DFT results

| formula | space group | case | method | volume strain εV under 39.4% applied shear strain [%] |
|---|---|---|---|---|
| InP | F-43m | ordered substitutional alloy with Be occupying 1/8 of the In sites, cell formula In7BeP8, SG F-43m, charge 0, shear plane (111), shear direction [11-2], other σij = 0 | r²SCAN | -4.9 |